Computed values

At the r²SCAN level, C on O's site next to Ti on Hf's site in HfO2 (space group Pca21) (in its lowest form at each charge) (remark: not checked against measurements) shows a relaxation volume (charge -2, Fermi level at the valence band top) of 4.3 Å³, a relaxation volume (charge -2, Fermi level at the conduction band bottom) of 0.7 Å³, a slope of the formation energy with tensile biaxial strain in the (001) plane (charge -2, Fermi level at the valence band top) of -49 meV/% and a slope of the formation energy with tensile strain under uniaxial stress along [100] (charge -2, Fermi level at the valence band top) of 14 meV/%.
According to HSE, an aluminum–vacancy defect pair (Al_Si–Vac_Si) in 4H-SiC (in the lowest-energy configuration along its migration path) (remark: a rival form or path lies close; the pair may not be bound; not checked against measurements) has a relaxation volume (charge -1, Fermi level at the valence band top) of -5.4 Å³ and a relaxation volume (charge -1, Fermi level at the conduction band bottom) of -5.8 Å³.
At the r²SCAN level, Al on Si's site next to Ga on Si's site in diamond cubic Si (space group Fd-3m) (in its lowest form at each charge) shows a relaxation volume (charge -1, Fermi level at the valence band top) of 8.4 Å³, a relaxation volume (charge -1, Fermi level at the conduction band bottom) of 11.2 Å³, a slope of the formation energy with tensile biaxial strain in the (001) plane (charge -1, Fermi level at the valence band top) of -64 meV/%, a slope of the formation energy with tensile strain under uniaxial stress along [110] (charge -1, Fermi level at the valence band top, minimum over orientations) of -55 meV/% and a slope of the formation energy with tensile strain under uniaxial stress along [110] (charge -1, Fermi level at the valence band top, maximum over orientations) of -5 meV/%.